formula; symmetry; theory; rigidity modulus [GPa]; Young's modulus E [GPa]; Poisson ratio (ν); density [g/cc]; bulk modulus B [GPa]; universal anisotropy index A^U; observed
YRhIn; P-62m; DFT (r2SCAN); 31.3; 85.5; 0.37; 8.03; 106; 0.49; -
Hf4Rh3Zn; I4/mmm; DFT (r2SCAN); 44.5; 121; 0.36; 12.8; 148; 0.16; -
ZrCr2Al4; I4/mmm; DFT (r2SCAN); 88.3; 207; 0.17; 4.53; 106; 0.15; -
CsCu3O2; P-3m1; DFT (r2SCAN); 10.0; 25.8; 0.30; 4.68; 20.1; 0.48; -
Sc12Co6In; Im-3; DFT (r2SCAN); 41.5; 105; 0.27; 4.60; 74.7; 0.00; -
Ag5In2O6; P-31m; DFT (r2SCAN); 20.3; 57.9; 0.42; 7.82; 124; 3.2; -
MgZrZn2; P4/mmm; DFT (r2SCAN); 54.7; 136; 0.24; 5.74; 88.4; 1.5; -
Mg6Pd2Zn; P-3m1; DFT (r2SCAN); 30.5; 79.2; 0.30; 4.40; 65.1; 1.6; -
NiCu; Pmma; DFT (r2SCAN); 66.7; 179; 0.34; 9.28; 187; 0.33; Cu0.5Ni0.5 (alloy, Fm-3m): Young's modulus 200 GPa (film, homogeneous annealed foil, (111) texture, in-plane, microtensile test)
Ru2ZnSb; Fm-3m; DFT (r2SCAN); 100; 260; 0.29; 10.9; 211; 0.01; -
La2Au3GaAl4; P-4m2; DFT (r2SCAN); 45.0; 117; 0.30; 8.41; 98.6; 0.25; -
rock-salt gallium nitride; Fm-3m; DFT (r2SCAN); 163; 400; 0.23; 7.42; 244; 1.1; "bulk modulus 208 GPa (NaCl type, bulk material, high-pressure phase, high-pressure X-ray diffraction); GaN (P63mc): shear modulus 120 GPa (isotropic average), Young's modulus 308 GPa (single crystal), Poisson's ratio 0.23 (biaxial strain, survey of literature data, x-ray lattice strain); GaN (hexagonal, P63mc): density 6.1 g/cm³ (293 K)"